Computed values

PdNi3Si4 (Pm) by r²SCAN => cell volume per atom 12.7 Å³/atom
tetragonal ordered Mg$_{0.5}$Zn$_{0.5}$O (P-4m2), +2% biaxial strain parallel to (001) by rigid-ion Morse (force field) => cell volume per atom 11.9 Å³/atom